First-principles data

compound & case & functional & remark & O 1s binding energy (referenced to the vacuum level of the adsorbate-free surface, calibrated to one measured line) [eV] & O 1s relative binding energy (substrate line set to zero) [eV] \\
\hline
low-cristobalite SiO$_{2}$ (101) facet terminated by single silanols at 4.9/nm² & surface O atom (bonded to H and Si, and to Ga of the adsorbate; donating an H bond to O; level with the adsorbate-free surface's top heavy atom) beside intact adsorbed GaEt3, coverage = 0.61/nm2 & HSE06 ΔSCF on r2SCAN+rVV10 geometries & its lab check passed, but had no case like this & 538.72 & 0.77 \\